{"compound": "tetragonal NiPd3Cu2", "space_group": "P4/mmm, No. 123", "system": "double counting: fixed, bands: pbesol, kelvin: 600", "method": "PBEsol+DMFT at 600 K with a fixed double counting", "magnetic-ion character at the poorer band edge in DMFT, set to 0 if gapless or if a wide band determines the gap [%]": 0.00}
{"compound": "orthorhombic NaSrNbVO6", "space_group": "Fdd2, No. 43", "method": "r2SCAN meta-GGA", "net magnetic moment μ [μ_B/atom]": 0.00}